DFT results

formula	symmetry	system	method	remark	result
HInO$_{2}$	Pmn2$_{1}$, No. 31	-	GGA-PBEsol	-	longest O bond length in the first coordination shell 1.404 Å
WMoO6	P21	-2% biaxial strain in the (001) plane	GGA-PBEsol	-	longest O bond length in the first coordination shell 2.115 Å; out-of-plane strain ε$_{⊥}$ for the (001) orientation 3.067 %
SiO$_{2}$	C2, No. 5	pressure: 5 GPa	GGA-PBE	-	longest O bond length in the first coordination shell 1.643 Å; ΔV/V -9.928 %
Ta2O5	Cmmm	-2% uniaxial strain along [010]	GGA-PBE	-	longest O bond length in the first coordination shell 2.184 Å; mean transverse normal strain 0.565 %
CuCrO$_{2}$	C2/m, No. 12	uniaxial strain ε = +0.8% along [001]	GGA-PBEsol	-	longest O bond length in the first coordination shell 1.974 Å; mean transverse normal strain -0.340 %
Ba$_{2}$ZrTiO$_{6}$	Pmm2, No. 25	pressure: 12 GPa	GGA-PBE	-	longest O bond length in the first coordination shell 2.094 Å; ΔV/V -7.237 %
Na$_{2}$PtO$_{3}$	Fddd, No. 70	biaxial ε$_{∥}$ = -2%, (001) plane	GGA-PBE	-	longest O bond length in the first coordination shell 2.397 Å; out-of-plane strain ε$_{⊥}$ for the (001) orientation 1.271 %
KBiZr$_{2}$O$_{6}$	Pmm2, No. 25	pressure: 2.5 GPa	GGA-PBE	-	longest O bond length in the first coordination shell 2.373 Å; ΔV/V -2.029 %
Sr2Mn2O5	Pbam	-0.75% biaxial strain in the (010) plane	r²SCAN	not the ground state	longest O bond length in the first coordination shell 2.022 Å; out-of-plane strain ε$_{⊥}$ for the (010) orientation 0.633 %
α-cadmium sulfate	-	[001] axis strained uniaxially by -1.5%	GGA-PBE	-	longest O bond length in the first coordination shell 1.505 Å; mean transverse normal strain 0.321 %
KLaTi$_{2}$O$_{6}$	Amm2, No. 38	-	GGA-PBEsol	-	longest O bond length in the first coordination shell 2.001 Å
In$_{2}$PO$_{5}$	P$\bar{1}$, No. 2	-	GGA-PBEsol	-	longest O bond length in the first coordination shell 2.265 Å
SnWO$_{5}$	Pm, No. 6	biaxial ε$_{∥}$ = +1.6%, (001) plane	GGA-PBEsol	-	longest O bond length in the first coordination shell 2.146 Å; out-of-plane strain ε$_{⊥}$ for the (001) orientation -0.355 %
TiV$_{3}$O$_{8}$	P2/m, No. 10	biaxial ε$_{∥}$ = +1%, (001) plane	r²SCAN	-	longest O bond length in the first coordination shell 2.005 Å; out-of-plane strain ε$_{⊥}$ for the (001) orientation -1.226 %
ordered Sn$_{0.5}$Si$_{0.5}$O$_{2}$	Pmma, No. 51	pressure: 6 GPa	r²SCAN	-	longest O bond length in the first coordination shell 1.866 Å; ΔV/V -4.715 %
GaNbO4	C2/m	+0.75% biaxial strain in the (010) plane	GGA-PBEsol	-	longest O bond length in the first coordination shell 2.195 Å; out-of-plane strain ε$_{⊥}$ for the (010) orientation -0.597 %
TiSi$_{2}$O$_{6}$	C222, No. 21	-	GGA-PBE	-	longest O bond length in the first coordination shell 1.815 Å
Ti$_{3}$SiO$_{8}$	C2/m, No. 12	biaxial ε$_{∥}$ = +2%, (001) plane	GGA-PBEsol	-	longest O bond length in the first coordination shell 1.986 Å; out-of-plane strain ε$_{⊥}$ for the (001) orientation -2.295 %
NaLi$_{3}$Ta$_{2}$Nb$_{2}$O$_{12}$	Cm, No. 8	biaxial ε$_{∥}$ = -1.5%, (001) plane	GGA-PBE	-	longest O bond length in the first coordination shell 2.476 Å; out-of-plane strain ε$_{⊥}$ for the (001) orientation 1.303 %
CaZn$_{3}$O$_{4}$	Amm2, No. 38	biaxial ε$_{∥}$ = +2%, (010) plane	r²SCAN	-	longest O bond length in the first coordination shell 2.277 Å; out-of-plane strain ε$_{⊥}$ for the (010) orientation -2.219 %
W$_{2}$MoO$_{9}$	Cmmm, No. 65	biaxial ε$_{∥}$ = -1.5%, (100) plane	GGA-PBEsol	-	longest O bond length in the first coordination shell 1.908 Å; out-of-plane strain ε$_{⊥}$ for the (100) orientation 0.483 %